DFT results

1. monoclinic ferrocene (C10H10Fe): DFT (LDA) calculated Eg^dir 2.505 eV
2. Sn3PtS6Se2 (C2/m): hybrid DFT (HSE06) calculated Eg^dir 1.821 eV